Simulation summary

Task: estimate the DFT (LDA) result for Cd substituting for Ga (next to 1 In, 1 S and 2 Se) in a sheet of In3GaSe3S (1 in 4).
Answer: ionization energy 5.7 eV

Task: estimate the r2SCAN+SOC result for scheelite strontium tungstate (101) (space group No. 88) (thickness t = 9.8 Å).
Answer: ionization energy 6.1 eV

Q: What does HSEsol give for ordered Mg0.25Cd0.75S0.25Se0.75 (010) (space group No. 8) (thickness t = 10.6 Å)?
A: The ionization energy is 6.5 eV.

Task: estimate the DFT (LDA) result for silver tetrabromomercurate (101) (space group No. 121) (thickness t = 10.7 Å).
Answer: ionization energy 6.7 eV

Task: estimate the r2SCAN+D3(BJ)-ATM+SOC result for a nanosheet of Hf2ZrSnS8 (space group No. 12) (1-layer).
Answer: ionization energy 6.8 eV

Task: estimate the DFT-PBEsol result for the (010) surface of Ag2GeS3 (space group P21/c) (9.7 Å film).
Answer: ionization energy 5.7 eV

Q: What does DFT (r2SCAN) give for HgPb2Br4 (001) (space group No. 12) (thickness t = 7.2 Å)?
A: The ionization energy is 6.5 eV.

Task: estimate the DFT-PBEsol result for silver orthosilicate (001) (space group No. 86) (thickness t = 7.0 Å).
Answer: ionization energy 6.3 eV

Task: estimate the SOGGA result for RbNiInCl6 (11-20) (space group No. 149) (thickness t = 9.5 Å).
Answer: ionization energy 6.3 eV

Task: estimate the DFT-PBEsol result for In5N2As2Sb (11-20) (space group No. 160) (thickness t = 4.0 Å).
Answer: ionization energy 5.1 eV

Q: What does hybrid DFT (HSE06) give for the (110) surface of SnSiGe2 (space group Imm2) (7.8 Å film, hydrogen-capped)?
A: The ionization energy is 5.2 eV.

Task: estimate the r2SCAN+D3(BJ)-ATM result for the (101) surface of BaIn2Te4 (space group P4/nbm) (13.6 Å film).
Answer: ionization energy 5.4 eV

Task: estimate the r2SCAN+D3(BJ) result for a nanosheet of SnPt3S8 (space group No. 10) (2L).
Answer: ionization energy 6.3 eV

Task: estimate the rVV10 result for a sheet of AuAsTe (space group Pca21) (1 layer).
Answer: ionization energy 4.9 eV

Q: What does DFT (r2SCAN) give for MgBeZn2Te4 (11-20) (space group No. 156) (thickness t = 10.6 Å)?
A: The ionization energy is 5.6 eV.

Q: What does DFT (r2SCAN) give for distrontium cerate (100) (space group No. 55) (thickness t = 15.2 Å)?
A: The ionization energy is 5.2 eV.

Q: What does mBEEF give for Al2BP2As (100) (space group No. 119) (thickness t = 7.3 Å)?
A: The ionization energy is 5.4 eV.

Q: What does HISS give for the (010) surface of In2Ga2P3As (space group Cm) (6.0 Å film)?
A: The ionization energy is 6.1 eV.

Task: estimate the DFT-PBEsol result for SrHN (110) (space group No. 107) (thickness t = 10.6 Å) (remark: doubtful: the cell isn't fully relaxed).
Answer: ionization energy 2.4 eV

Task: estimate the DFT (r2SCAN) result for ordered Mg0.5Cd0.5Se0.5Te0.5 (010) (space group No. 9) (thickness t = 4.4 Å).
Answer: ionization energy 6.1 eV

Task: estimate the SCAN+rVV10 result for the (11-20) surface of CaRu2O6 (space group P-31m) (10.4 Å film).
Answer: ionization energy 5.4 eV

Task: estimate the N12-SX result for KYO2 (11-20) (space group No. 194) (thickness t = 3.4 Å).
Answer: ionization energy 4.7 eV

Q: What does HSEsol give for Cu2GeS2Te (100) (space group No. 44) (thickness t = 3.9 Å)?
A: The ionization energy is 5.5 eV.

Q: What does hybrid DFT (HSE06) give for the (100) surface of Mg2Cd2HgTe5 (space group Imm2) (4.6 Å film)?
A: The ionization energy is 6.0 eV.

Task: estimate the DFT-PBEsol result for ordered In0.5GaAl0.5S3 (001) (space group No. 15) (thickness t = 9.3 Å).
Answer: ionization energy 6.5 eV

Task: estimate the hybrid DFT (HSE06) result for yttrium disulfide (001) (space group No. 14) (thickness t = 15.4 Å).
Answer: ionization energy 5.7 eV

Task: estimate the DFT (r2SCAN) result for Cs3IrH6 (110) (space group No. 225) (thickness t = 6.3 Å).
Answer: ionization energy 2.8 eV

Q: What does DFT (LDA) give for ordered Cd0.2Hg0.8Se0.6Te0.4 (100) (space group No. 44) (thickness t = 4.5 Å)?
A: The ionization energy is 5.5 eV.

Q: What does r2SCAN+rVV10 give for the (0001) surface of Sr3CoC3N3 (space group P63/m) (10.7 Å film)?
A: The ionization energy is 2.2 eV.

Q: What does hybrid DFT (HSE06) give for ordered Rb0.8K0.2F (100) (space group No. 139) (thickness t = 3.9 Å)?
A: The ionization energy is 7.0 eV.

Task: estimate the OFR2 result for a nanosheet of indium monosulfide (space group No. 166) (3L).
Answer: ionization energy 5.9 eV

Q: What does DFT-PBEsol give for InGa2Sb3 (110) (space group No. 36) (thickness t = 8.6 Å)?
A: The ionization energy is 4.7 eV.